DFT results

Calculations on Fr4SeS5 (Cm) with r²SCAN yield a volume of 37.4 A^3/atom.